## molysite (FeCl3) in R-3
r2SCAN+U results
theoretical Eg (direct): 2.26 eV

## MgSnO₆H₆ in R3
r2SCAN+rVV10 results
total magnetic moment per atom: 0.0 μB/atom

## half-Heusler BiMgLi
HSEsol results
theoretical Eg (direct): 1.13 eV
density: 5.25 g/cm³
E_hull (compound itself excluded from the hull): -66 meV/atom
experimental value: band gap = 0.4 eV (antifluorite type)

## C₄H₂NBr₂ in P-1, NSP calculation
r2SCAN+D4 results
atomic volume: 16 A^3/atom

## EuSb3O8 in C2
r²SCAN results
density: 7.02 g/cm³
E_hull (compound itself excluded from the hull): 23 meV/atom
atomisation energy per atom: 4.60 eV atom⁻¹
density of states at the Fermi level: 0.40 per eV per atom

## VO in C2/m
HSE06 results
theoretical Eg (direct): 3.45 eV

## Tl₂MgGd in Fm-3m
LDA results
maximum on-site magnetic moment: 6.85 Bohr magnetons
spontaneous magnetization: 0.00 T
magnitude of the spin polarization at the Fermi level: 0.0 %
magnetic energy difference ΔE = E_other − EFM (lowest-energy other order): -6 meV per magnetic atom

## Li₂SiO₃ in Aem2
r²SCAN results
shear modulus: 58 GPa
Young modulus: 142 GPa

## SrP₄O₁₁ in C2
r²SCAN results
atomic volume: 15 A^3/atom

## As₈P₈Te₄ in P-1
DD-RSH-CAM with spin-orbit coupling results
theoretical band gap: 1.9 eV

## NiCaSi in Pnma
PBE results
density: 4.07 g/cm³
E_hull (compound itself excluded from the hull): 59 meV/atom
atomisation energy per atom: 4.26 eV atom⁻¹
density of states at the Fermi level: 0.60 per eV per atom

## Ti2Ta2VC5 in I4/mmm
r²SCAN results
shear modulus: 217 GPa
Young modulus: 524 GPa